Simulation summary

DFT (PBE) predicts that AgBiO2 in Pmc21 (biaxially strained by -1% in the (001) plane) has a calculated direct band gap of 0.958 eV. DFT (PBE) predicts that Sr2ZrPbO6 in P4/mmm (on the lattice of Ba2ZrPbO6) (remark: doubtful) has a calculated direct band gap of 1.581 eV.